Task: estimate the PET-OMAD-S (machine-learned potential) result for Al3 Ge1 Pt4 (space group Pm, monoclinic) (remark: doubtful: the cell and its end members may not have kept one structure).
Answer: formation energy referenced to the Pnma phases of PtGe and PtAl 0.152 meV atom⁻¹